Computed values

[r2SCAN meta-GGA] NiAs-type TiSb (P63/mmc), (0001) surface, ending in half a plane of Sb over Ti: E_vac − EF = 4.7 eV
[r2SCAN with HSE06 band edges] Mg2SnGeN4 (Pmn21), O atom occupying a N lattice site (ON), Wyckoff position 2a at (0, 0.67, 0.64), chemical potentials set by the host's decomposition phases: formation energy for EF in the middle of the band gap = 0.83 eV